Simulation summary

D022 VPt3 (I4/mmm) by DFT-r2SCAN -> K0 255 GPa
KCdFBrCl (Cm) by PET-MAD-S 1.6 (machine-learned potential) -> K0 17 GPa
ordered Sr₂.₅Ca₀.₅Cd₂ (P4/mmm) by PET-OMat-S (machine-learned potential) -> K0 20 GPa
V₆AgSe₈ (R3̄) by DFT-r2SCAN -> K0 71 GPa
Co₄Ga₃Sn (R3̄m) by DFT-PBEsol -> K0 180 GPa
BaMg₆Li₂Au₂ (Amm2) by PET-OMAD-S (machine-learned potential) -> K0 34 GPa
CsAgO (I4/mmm) by PET-OMAD-S (machine-learned potential) -> K0 26 GPa
CdPtSn (F4̄3m), with the lattice vectors of MgPtSn by DFT-PBEsol -> K0 129 GPa